{"formula": "monoclinic Sr₅BaS₆", "sg": "C2/m", "case": "at 600 K", "xc": "r2SCAN+rVV10", "lattice thermal conductivity within one 100 nm grain (a) [W/(m K)]": 2.1, "lattice thermal conductivity within one 100 nm grain (b) [W/(m K)]": 2.0, "lattice thermal conductivity within one 100 nm grain (c) [W/(m K)]": 2.2}
{"formula": "TlBiS2", "sg": "R-3m", "case": "at 300 K", "xc": "r2SCAN+rVV10", "lattice thermal conductivity within one 100 nm grain (a) [W/(m K)]": 1.2, "lattice thermal conductivity within one 100 nm grain (b) [W/(m K)]": 1.2, "lattice thermal conductivity within one 100 nm grain (c) [W/(m K)]": 0.84}
{"formula": "orthorhombic BiMgBa₂Sb", "sg": "Cmc2₁", "case": "at 600 K", "xc": "r2SCAN+rVV10", "lattice thermal conductivity within one 100 nm grain (a) [W/(m K)]": 0.85, "lattice thermal conductivity within one 100 nm grain (b) [W/(m K)]": 0.46, "lattice thermal conductivity within one 100 nm grain (c) [W/(m K)]": 0.62}
{"formula": "monoclinic Rh₂Ni₂TiHf₂As₄", "sg": "Pm", "case": "at 300 K", "xc": "r²SCAN", "remark": "metallic, and in good metals electrons carry most of the heat; the lattice part leaves out scattering by electrons, so may be too high", "lattice thermal conductivity within one 100 nm grain (a) [W/(m K)]": 2.0, "lattice thermal conductivity within one 100 nm grain (b) [W/(m K)]": 2.9, "lattice thermal conductivity within one 100 nm grain (c) [W/(m K)]": 2.5}
{"formula": "SrMg2F6", "sg": "P-31m", "case": "at 600 K", "xc": "r²SCAN", "lattice thermal conductivity within one 100 nm grain (a) [W/(m K)]": 2.7, "lattice thermal conductivity within one 100 nm grain (b) [W/(m K)]": 2.7, "lattice thermal conductivity within one 100 nm grain (c) [W/(m K)]": 1.9}
{"formula": "LiSr2Be(B2O5)(BO3)", "sg": "P21/c", "case": "at 300 K", "xc": "r²SCAN", "lattice thermal conductivity within one 100 nm grain (a) [W/(m K)]": 0.95, "lattice thermal conductivity within one 100 nm grain (b) [W/(m K)]": 1.2, "lattice thermal conductivity within one 100 nm grain (c) [W/(m K)]": 0.96}
{"formula": "triclinic Li₃AlMo₂O₁₄As₂", "sg": "P1̄", "case": "at 300 K", "xc": "r²SCAN", "lattice thermal conductivity within one 100 nm grain (a) [W/(m K)]": 1.9, "lattice thermal conductivity within one 100 nm grain (b) [W/(m K)]": 2.0, "lattice thermal conductivity within one 100 nm grain (c) [W/(m K)]": 1.5}
{"formula": "Mg2Te3O8", "sg": "C2/c", "case": "at 300 K", "xc": "r²SCAN", "lattice thermal conductivity within one 100 nm grain (a) [W/(m K)]": 2.6, "lattice thermal conductivity within one 100 nm grain (b) [W/(m K)]": 2.0, "lattice thermal conductivity within one 100 nm grain (c) [W/(m K)]": 2.7}
{"formula": "orthorhombic europium(II) tetraborate", "sg": "Pmn2₁", "case": "at 600 K", "xc": "r²SCAN", "lattice thermal conductivity within one 100 nm grain (a) [W/(m K)]": 4.3, "lattice thermal conductivity within one 100 nm grain (b) [W/(m K)]": 5.5, "lattice thermal conductivity within one 100 nm grain (c) [W/(m K)]": 5.4}
{"formula": "rhombohedral cadmium phosphite", "sg": "R3̄", "case": "at 300 K", "xc": "r²SCAN", "lattice thermal conductivity within one 100 nm grain (a) [W/(m K)]": 1.4, "lattice thermal conductivity within one 100 nm grain (b) [W/(m K)]": 1.4, "lattice thermal conductivity within one 100 nm grain (c) [W/(m K)]": 1.6}
{"formula": "monoclinic TaZr₂MnO₈", "sg": "C2/m", "case": "at 600 K", "xc": "r2SCAN+U", "lattice thermal conductivity within one 100 nm grain (a) [W/(m K)]": 3.0, "lattice thermal conductivity within one 100 nm grain (b) [W/(m K)]": 3.1, "lattice thermal conductivity within one 100 nm grain (c) [W/(m K)]": 3.5}
{"formula": "tetragonal BiSr₄PO", "sg": "I4mm", "case": "at 300 K", "xc": "r2SCAN+rVV10", "lattice thermal conductivity within one 100 nm grain (a) [W/(m K)]": 1.3, "lattice thermal conductivity within one 100 nm grain (b) [W/(m K)]": 1.3, "lattice thermal conductivity within one 100 nm grain (c) [W/(m K)]": 0.79}
{"formula": "defect chalcopyrite manganese thiogallate", "case": "at 300 K", "xc": "r²SCAN", "lattice thermal conductivity within one 100 nm grain (a) [W/(m K)]": 4.5, "lattice thermal conductivity within one 100 nm grain (b) [W/(m K)]": 4.5, "lattice thermal conductivity within one 100 nm grain (c) [W/(m K)]": 6.8}
{"formula": "orthorhombic MgCaBaSb₂", "sg": "Cmc2₁", "case": "at 600 K", "xc": "r2SCAN+rVV10", "lattice thermal conductivity within one 100 nm grain (a) [W/(m K)]": 1.1, "lattice thermal conductivity within one 100 nm grain (b) [W/(m K)]": 0.83, "lattice thermal conductivity within one 100 nm grain (c) [W/(m K)]": 0.70}
{"formula": "orthorhombic Sr₅P₄", "sg": "Cmce", "case": "at 600 K", "xc": "r2SCAN+rVV10", "lattice thermal conductivity within one 100 nm grain (a) [W/(m K)]": 0.92, "lattice thermal conductivity within one 100 nm grain (b) [W/(m K)]": 0.90, "lattice thermal conductivity within one 100 nm grain (c) [W/(m K)]": 1.0}
{"formula": "orthorhombic Al₂SrSe₄", "sg": "Cccm", "case": "at 300 K", "xc": "r2SCAN+rVV10", "lattice thermal conductivity within one 100 nm grain (a) [W/(m K)]": 3.1, "lattice thermal conductivity within one 100 nm grain (b) [W/(m K)]": 1.5, "lattice thermal conductivity within one 100 nm grain (c) [W/(m K)]": 1.2}